Calculations on CdAgCuGeTe₄ (space group C2) with GGA-PBEsol yield an energy of mixing from Cu2CdGeTe4 and Ag2CdGeTe4 in the I-42m structure of -1.396 meV/atom. With HSE, we obtain for Cd₂Ag₃CuGe₂Te₈ (space group C2) (remark: doubtful: it includes the strain energy of another functional's geometry) an energy of mixing from Cu2CdGeTe4 and Ag2CdGeTe4 in the I-42m structure of 2.873 meV/atom.